Calculated properties

| Compound | Case | Method | Remark | Result |
|---|---|---|---|---|
| α-In2Se3-type In2Te3 monolayer | in a form with sixfold metals and the middle anion off-centre, on its own relaxed lattice | r2SCAN+rVV10 | not checked against measurements | energy relative to the polar form 29.10 meV per 5-atom cell |
| an α-In2Se3-type monolayer of In2O3 | in a form with sixfold metals and the middle anion centred (AbCaB), on the polar form's lattice | DFT-PBEsol | not checked against measurements | energy relative to the polar form -290.26 meV per 5-atom cell |
| α-In2Se3-type In2SeTe2 QL, atomic order Se-In-Te-In-Te (bottom first) | the polar form is the one with its fourfold metal below, in a form with sixfold metals and the middle anion centred (AbCaB), on its own relaxed lattice | r2SCAN+rVV10 | not checked against measurements; rough, as the gap is nearly or fully closed | energy relative to the polar form 45.14 meV per 5-atom cell |
| an α-In2Se3-type monolayer of AlInSe2Te (Se-Al-Te-In-Se from the bottom) | the polar form is the one with its fourfold metal below, in a form with sixfold metals and the middle anion centred (AbCaB), on the polar form's lattice | DFT-PBEsol | not checked against measurements; rough, as the gap is nearly or fully closed; the gap closes away from the polar form, so it's sensitive to the k-mesh; the polar form is unstable | energy relative to the polar form -99.85 meV per 5-atom cell |
| α-In2Se3-type monolayer AlGaTe3 (Te-Al-Te-Ga-Te, bottom to top) | the polar form is the one with its fourfold metal below, in a form that is polar, but stacked as AbBaC, on the polar form's lattice | DFT (LDA) | not checked against measurements; rough, as the gap is nearly or fully closed; the gap closes away from the polar form, so it's sensitive to the k-mesh; the polar form is unstable | energy relative to the polar form 3.51 meV per 5-atom cell |
| α-In2Se3-type monolayer AlInTe3 (Te-Al-Te-In-Te, bottom to top) | the polar form is the one with its fourfold metal below, in a form with sixfold metals and the middle anion off-centre, on the polar form's lattice | DFT-PBEsol | not checked against measurements; the gap closes away from the polar form, so it's sensitive to the k-mesh | energy relative to the polar form 6.64 meV per 5-atom cell |
| α-In2Se3-type monolayer of Al2Se2Te (Se-Al-Se-Al-Te from the bottom) | the polar form is the one with its fourfold metal below, in the reversed form with its fourfold metal above, on the polar form's lattice | HSE06 on r2SCAN+rVV10 geometries | not checked against measurements | energy relative to the polar form 83.20 meV per 5-atom cell; electrostatic potential step (vacuum above minus below) 1.941 V |
| monolayer In2Se3 with the α-In2Se3-type structure | in a form with sixfold metals and the middle anion off-centre, on the polar form's lattice | DFT (LDA) | not checked against measurements | energy relative to the polar form -17.99 meV per 5-atom cell |
| monolayer α-In2Se3-type In2S2Se whose planes run S, In, Se, In, S from the bottom | in a form that is polar, but stacked as AbBaC, on the polar form's lattice | DFT-PBEsol | not checked against measurements | energy relative to the polar form 4.61 meV per 5-atom cell |